Calculated properties

| Formula | System | Method | Remark | net Ir atom uptake per ALD cycle at 200 °C [atoms/nm²] |
|---|---|---|---|---|
| three-step thermal Ir ALD on Ir(111) (Ir(Me-amd)(CO)2 → CH3CH2I → H2) | doses: 10 Pa for 2 s then 100 Pa for 10 s then 100 Pa for 10 s, with 5 s purges, Me-amd: N,N'-dimethylacetamidinate | a mean-field microkinetic model on RPBE//rev-vdW-DF2 (worse than guessing on published processes) | this model missed its lab check; the model has no sink for the precursor's carbon, so any that stays limits growth; unlimited, CVD-like growth from an endless supply of gas, with solid C favoured | 0.27 |